First-principles data

We ran r2SCAN ΔSCF on r2SCAN+rVV10 geometries on a surface Ir atom (bonded to 9 Ir, and to Si of the adsorbate; 1.2 Å below the adsorbate-free surface's top heavy atom) beside reacted SiH3(NEt2) (split into C4H11NSi (on Ir and O), OH (with O from the slab, with no bond to the surface) and H (on Ir)) on 0.25 ML O(fcc)/Ir(111)-(2×2) (adsorption density 0.98 nm⁻²) (remark: its lab check passed, but had no case like this; other products may be lower) and found that its Ir 4f7/2 binding energy (referenced to the Fermi level, calibrated to one measured line) is 60.59 eV, its E_B(Ir 4f7/2) − E_B(substrate Ir 4f7/2) is -0.22 eV, its initial-state contribution to the Ir 4f7/2 core-level shift relative to the substrate peak is -0.40 eV and its relaxation contribution to the Ir 4f7/2 chemical shift with respect to the substrate peak is 0.18 eV.

When an α-In2Se3-type monolayer of Ga2Se2Te (Se-Ga-Te-Ga-Se from the bottom) (relaxed from a polar start, fourfold metal below and sixfold above) is calculated with HSE06 on r2SCAN+rVV10 geometries (remark: not checked against measurements; the polar form is unstable; another form is lower than the polar one), the calculated energy gap is 0.45 eV.

When a Ru atom (bonded to 2 O of the surface) of the adsorbed product of the step O-H* + O-Ru(C5H5)* → (O)2Ru* + CpH (earlier: RuCp2 binds at O-H and loses Cp as CpH) on SiO2 (amorphous, 4.1 surface OH per nm²) (adsorption density 0.69 nm⁻²) is calculated with r2SCAN ΔSCF on r2SCAN+rVV10 geometries (remark: its lab check passed, but had no case like this; one small patch, and a learned potential made the glass; the surface is metastable, as it has a lower form; its calibration, in a metal, may not carry over; the product may have lower forms; less sure, as electrons probably drifted into a level that the hole pulls down; about the mean of a spin-split line; functionals disagree widely; less sure for a transition metal in a compound), the Ru 3d5/2 BE (vs. E_vac of the adsorbate-free surface, one-point calibration to experiment) is 289.23 eV.

We ran r2SCAN on r2SCAN+rVV10 geometries on a surface Zr atom (bonded to 7 O, and to O of the adsorbate; 1.4 Å below the adsorbate-free surface's top heavy atom) beside reacted SiMe3(OMe) (split into C3H9Si (on O) and CH3O (on Zr)) on pristine (-111) facet of m-ZrO2 (adsorption density 0.75 nm⁻²) (remark: other products may be lower) and found that its ground-state QTAIM charge of Zr is 2.63 e and its QTAIM charge of Zr in the presence of the core hole, including the hole's charge is 2.67 e.

We ran RPBE//r2SCAN+rVV10 on the reaction Ti* + 2 Al(C2H5)3(g) → [2 Al in Ti's place, with 2 C2H5 adsorbed]* + Ti(C2H5)4(g) at a top Ti atom (originally bonded to 5 O) on adsorbate-free rutile-type TiO2(110) (surface area of 1.15 nm² per cell) (remark: not checked against measurements; a state may be metastable; sensitive to the slab's thickness; the new atom lies far from the old one's site) and found that its reaction energy ΔE of the surface conversion is -0.56 eV.

We ran HSE on a defect pair of an In substitutional on Hf and an In substitutional on Hf in monoclinic HfO2 (charge -1, spin 1/2, about C1 symmetry, nucleus: O with 1 Hf at 2.12 Å and 2 In at 2.19 to 2.27 Å, with the most spin) (remark: this charge is never the stable one) and found that its isotropic ¹⁷O HFCC is -45.0 MHz, its ¹⁷O anisotropic hfi parameter (A∥ − a)/2 is -126 MHz, its oxygen-17 quadrupole coupling constant (QCC) is -14.6 MHz, its electric field gradient asymmetry parameter is 0.23, its spin-up minus spin-down electron count in the atom's Voronoi cell is 0.862 electrons and its site-projected net spin of s character (PAW sphere) is 0.012 electrons.

When C diffusion along the Σ3 (112)[1-10] symmetric tilt grain boundary in fcc Rh is calculated with r²SCAN (remark: this method missed its lab check), the E_m of interstitial C along [1-10] is 0.47 eV and the E_m of interstitial C along [11-1] is 1.83 eV.

When an O atom (in C4H10O2Sb; bonded to C and Sb; one of 2 alike) of the adsorbed product of the step Si-H* + Sb(OEt)3 → Si-Sb(OEt)2* + EtOH on Si(100)-(2×1), with one H on each dimer atom (coverage 0.85 per nm²) is calculated with r2SCAN+rVV10 (remark: the product may have lower forms), the internuclear distance of the oxygen-carbon bond is 1.43 angstrom, the internuclear distance of the oxygen-antimony bond is 1.98 angstrom and the z − z(top heavy atom of the adsorbate-free surface) is 2.8 angstrom.

When Br on O's site in wurtzite ZnO (P63mc) (charge +1, no free-carrier scattering, 1e20 defects/cm³) is calculated with HSE06 (partly with r2SCAN force constants) + T-matrix and Boltzmann transport (remark: the same calculation in r2SCAN missed its lab check on dopants that give free carriers; the longest shear waves are probably too slow), the average phonon-defect scattering rate at 0.5 THz due to the mass difference only is 0.010 ns⁻¹ and the average phonon-defect scattering rate at 1 THz due to the mass difference only is 0.16 ns⁻¹.

When the reaction NH3 → NH2* + H* (dissociative adsorption) on bare MgO(100) surface (A = 1.41 nm² per surface cell) is calculated with r2SCAN+rVV10 (remark: not checked against measurements), the adsorption energy prior to reaction, negative for binding is -0.66 eV.

When an ordered monolayer of the carboxylic acid C19H38O2 (R-COOH → RCOO* + H*, R = octadecyl, H* on a surface anion) on bare β-Ga2O3(010) is calculated with BEEF-vdW on rev-vdW-DF2 geometries (remark: this kind of calculation missed its lab check), the packing density with the lowest energy per molecule among 1.46, 2.91 and 4.37 is 1.46 molecules/nm².

When an Y substitutional on Ge in hexagonal GeO2 (total magnetic moment 2 μB for q = +1 and 1 μB for q = 0) is calculated with DD-r2SCAN + one-dimensional multiphonon theory with HSE06 coupling (remark: it has rearranged away from the named sites; the same atoms are lower as another defect; the spin is unsure; a real capture probably passes through an excited state; one vibration describes it poorly; from an extrapolated curve; such values missed their lab check badly, and real capture can be far faster), the direct multiphonon hole capture cross-section at 300 K, charge state 0 is 1e-17 cm².

We ran r2SCAN+rVV10 on a surface Ru atom (bonded to O and 9 Ru, and to Si of the adsorbate; 1.1 Å below the adsorbate-free surface's top heavy atom) beside the adsorbed product of the step Si2Cl6 → SiCl3* + SiCl3* (SiCl3 = trichlorosilyl) on Ru(0001), with a quarter layer of O in hcp hollows (2×2) (coverage 0.99 per nm²) (remark: the product may have lower forms) and found that its internuclear distance of the ruthenium-oxygen bond is 2.06 angstrom, its minimum Ru–Ru bond length is 2.61 angstrom, its longest Ru–Ru bond length is 2.85 angstrom and its Ru–Si bond length to the adsorbate is 2.29 angstrom.

When the reaction O-H* + Si2Cl6 → O-Si(SiCl3)Cl2* + HCl (first ligand exchange; SiCl3 = trichlorosilyl) on chlorinated α-Al2O3(0001), with 5.1 terminal Cl and 5.1 bridging OH per nm² (1.37 nm² cell) is calculated with r2SCAN+rVV10 (remark: not checked against measurements), the adsorption energy prior to reaction (negative values indicate binding) is -0.31 eV, the final-state energy with the by-product desorbed, referenced to the isolated reactants is 1.94 eV, the reaction energy from isolated reactants to adsorbed products (before desorption) is 1.96 eV and the ΔE_des (gaseous product) is -0.02 eV.

When F_O-doped MgZnO2 (Pmc21) at 3.12% site fraction, 1.3×10²¹ F/cm³ (ordered alloy, periodic array of neutral dopants, site beside 2 Mg and 2 Zn, at the undoped r2SCAN lattice, site symmetry m, no spin-orbit coupling) is calculated with r²SCAN (remark: the same calculation in HSE06 missed its lab check; another form is close in energy, and other methods may prefer it), the Burstein–Moss shift of the undoped host at the same electron concentration in the rigid-band approximation is 1.109 eV, the optical effective mass for the same electron doping modeled by a rigid Fermi-level shift in the undoped host is 0.506 m_e and the rigid-band unscreened plasma energy of the pristine host at equal electron density is 1.90 eV.

We ran one-shot HSE06 on r2SCAN+rVV10 orbitals and geometries on a freestanding (111)-oriented ZrO2 thin film 6 cation layers thick, cut from the ferroelectric orthorhombic Pca2_1 phase (P ∥ c, 1 OH⁻ (positive face) and 1 H⁺ (negative face) per 46 Å² cell, with 1 Sr in place of Zr and 1 missing O, dopants in the −P face's outermost cation layer) (remark: not checked against measurements; includes a lasting rearrangement of the host) and found that its solution energy relative to rock-salt SrO and monoclinic ZrO2 is -1.347 eV per Sr.

When a free-standing 0.57 nm thick (001) film of TaP (I41md) (4 atomic layers, unlike faces with the top one Ta-terminated, with 9 O atoms/nm² adsorbed in an ordered layer on the top face, 300 K, current along the less conductive in-plane <100> axis) is calculated with RPBE on rescaled r2SCAN geometries (remark: not checked against measurements; for the clean film: functionals differ widely on its moments), the ballistic conductance relative to the clean film along the same crystal direction is 0.578.

We ran RPBE on H diffusion along the Σ13 (320)[001] symmetric tilt grain boundary in fcc Cu (remark: the same calculation in r2SCAN missed its lab check) and found that its E_m of interstitial H along [001] is 0.17 eV and its E_m of interstitial H along [2-30] is 0.52 eV.

When F substituting for N at an a-type threading edge dislocation (TED) in GaN (P63mc, No. 186) (Burgers vector 1/3⟨11-20⟩, line along [0001], glide plane (1-100), core structure: 5/7 ring, one defect per 10.4 Å of line) is calculated with HSE06 on r2SCAN geometries (remark: the same calculation in r2SCAN missed its lab check in Si), the dislocation binding energy for a Fermi level 1.6 eV above the valence band maximum, positive if attractive is 2.42 eV and the dislocation binding energy for a Fermi level 2.8 eV above the valence band maximum, positive if attractive is 4.58 eV.

When an In atom (bonded to 5 O; 3.35 Å from the defect) (the higher in coupling of 2 such) at an O vacancy with one H 4.6 Å away (charge +1; as H on metal; the missing O was bonded to 1 In and 3 Zn; the metals nearest to the vacant site are Zn at 1.9 Å, Zn at 2.3 Å, In at 2.6 Å, Zn at 2.9 Å and Ga at 3.2 Å) in amorphous InGaZnO4 generated with a cooling rate of 270 K/ps is calculated with HSE06 on r2SCAN geometries (remark: such values missed their lab check, which had only other elements; a learned potential made the glass; includes a lasting rearrangement of the glass), the ¹¹⁵In quadrupolar coupling constant C_Q is 310 MHz.

We ran r²SCAN on Ni_i at the 90° Ga-core Shockley partial in GaP (F-43m, No. 216) (Burgers vector 1/6⟨112⟩, line along ⟨110⟩, glide plane (111), core structure: glide set, with the double-period reconstruction, one defect per 15.4 Å of line) (remark: not checked against measurements; includes the potential of a charged line, which depends on the cell) and found that its (+2/+1) transition level above the bulk valence band maximum for the defect at the dislocation core is 0.69 eV and its (+1/0) transition level above the bulk valence band maximum for the defect at the dislocation core is 1.01 eV.

We ran GGA-PBEsol on tetragonal (P42/nmc) HfO2 with Sn on 6.25% of the cation sites (clamped to the polar phase's (111) plane at 0% biaxial strain, in its own lowest orientation, one quasi-random Hf30Sn2O64 cell) (remark: the same calculation in r2SCAN+rVV10 missed its lab check) and found that its energy referenced to the polar Pca21 film is 66.9 meV per formula unit.

When a Cd vacancy in CdTe (total magnetic moment 1 μB for q = -1 and 0 μB for q = -2) is calculated with HSE06 + one-dimensional multiphonon theory (remark: one charge is never the lowest (negative U); from an extrapolated curve; near or past the s-wave limit, so it only shows fast capture; such values missed their lab check badly, and real capture can be far faster), the direct multiphonon hole capture cross-section at 300 K, charge state -2 is 9e-14 cm², the direct multiphonon hole capture cross-section at 450 K, charge state -2 is 1.9e-13 cm², the C_p (300 K, direct multiphonon capture, defect charge q = -2 before capture) is 1.2e-06 cm³/s and the apparent activation energy E_σ for hole capture at charge -2, from the cross-section near 300 K is 0.06 eV.

We ran r2SCAN on HSE06 geometries on a defect pair of an Al substitutional on Si and an Al substitutional on Si in sinoite (Si2N2O) (charge 0, spin 1, about C1 symmetry, nucleus: Si with 1 O at 1.61 Å and 3 N at 1.67 to 1.77 Å, 3.38 Å from the atom with the most spin) (remark: the isotropic part lacks core polarization) and found that its ²⁹Si a_iso is 12.9 MHz and its anisotropic HF interaction constant b for ²⁹Si (defined by A∥ = a + 2b) is 0.26 MHz.